Simulation summary

Hf₆InZr (#38) / DFT-r2SCAN / interband ε2 (3 eV) 12 / interband ε2 (5 eV) 8.0
Pd₅Pt₅Zr₂ (#12) / DFT-r2SCAN / interband ε2 (0.5 eV) 73 / interband ε2 (0.75 eV) 51 / interband ε2 (1 eV) 45 / interband ε2 (1.25 eV) 39 / interband ε2 (1.5 eV) 34 / interband ε2 (2 eV) 28
NbPTi (#62) / DFT-r2SCAN / interband ε2 (3 eV) 17 / interband ε2 (5 eV) 9.4
Hf₂ScSn (#63) / DFT-r2SCAN / interband ε2 (0.5 eV) 32 / interband ε2 (0.75 eV) 38 / interband ε2 (1 eV) 33 / interband ε2 (1.25 eV) 30 / interband ε2 (1.5 eV) 28 / interband ε2 (2 eV) 22
Y6As2P3S (C2/m) / DFT-r2SCAN / interband ε2 (0.5 eV) 1.1 / interband ε2 (0.75 eV) 0.35 / interband ε2 (1 eV) 0.32 / interband ε2 (1.25 eV) 0.38 / interband ε2 (1.5 eV) 2.3 / interband ε2 (2 eV) 7.2
alpha-AlCe₃ / DFT-r2SCAN / interband ε2 (0.5 eV) 95 / interband ε2 (0.75 eV) 68 / interband ε2 (1 eV) 53 / interband ε2 (1.25 eV) 43 / interband ε2 (1.5 eV) 34 / interband ε2 (2 eV) 28
InPt₄Sm (#216) / DFT-r2SCAN / interband ε2 (3 eV) 14 / interband ε2 (5 eV) 7.2
Ag₅Al₄Ca₂ (#69) / DFT-r2SCAN / interband ε2 (0.5 eV) 104 / interband ε2 (0.75 eV) 64 / interband ε2 (1 eV) 40 / interband ε2 (1.25 eV) 27 / interband ε2 (1.5 eV) 20 / interband ε2 (2 eV) 12
Ba₂Mg₇ (#166) / DFT-r2SCAN / interband ε2 (3 eV) 6.4 / interband ε2 (5 eV) 1.7
Nb2Ru5Ge (Pbam) / DFT-r2SCAN / interband ε2 (3 eV) 38 / interband ε2 (5 eV) 13
AsPt₅Zr (#123) / DFT-r2SCAN / interband ε2 (0.5 eV) 77 / interband ε2 (0.75 eV) 40 / interband ε2 (1 eV) 29 / interband ε2 (1.25 eV) 24 / interband ε2 (1.5 eV) 26 / interband ε2 (2 eV) 29
HfZr3Ag2 (P4mm) / DFT-r2SCAN / interband ε2 (3 eV) 15 / interband ε2 (5 eV) 7.0
HfIr₂LaNb (#119) / DFT-r2SCAN / interband ε2 (3 eV) 12 / interband ε2 (5 eV) 12
Er₂Mn₃Si₅ (#128) / DFT-r2SCAN / interband ε2 (3 eV) 15 / interband ε2 (5 eV) 11
BaSr2Pd (Cmcm) / r2SCAN+rVV10 / interband ε2 (3 eV) 4.9 / interband ε2 (5 eV) 2.4
Ag₂AuGa (#123) / DFT-r2SCAN / interband ε2 (3 eV) 5.1 / interband ε2 (5 eV) 4.6